Computed values

gaseous PO2Cl, name: chlorodioxophosphorus | binary-encounter-Bethe (BEB) theory on G0W0 levels//ωB97X-D3(BJ) (remark: not checked against measurements) | total EI cross section (200 eV) 6.92 Å² | total EI cross section (500 eV) 4.20 Å² | total EI cross section (1000 eV) 2.58 Å²